{"compound": "the (100) surface of α-PbO2-type (Pbcn) GeO2", "system": "with water at a chemical potential of -1.0 eV from a free molecule's energy at 0 K, lowest termination found", "method": "r²SCAN+rVV10", "remark": "not checked against measurements", "water coverage [H2O per nm²]": 11.8}
{"compound": "the (100) surface of body-centred tetragonal (P42/mnm) GaN", "system": "with water at a chemical potential of -1.0 eV from a free molecule's energy at 0 K, lowest termination found", "method": "r²SCAN+rVV10", "remark": "not checked against measurements", "water coverage [H2O per nm²]": 11.5}
{"compound": "monoclinic P21/c ZrO2(101)", "system": "Δμ_H2O = -1.0 eV relative to a free H2O molecule at 0 K, lowest-energy termination found", "method": "r²SCAN+rVV10", "remark": "not checked against measurements", "water coverage [H2O per nm²]": 4.8}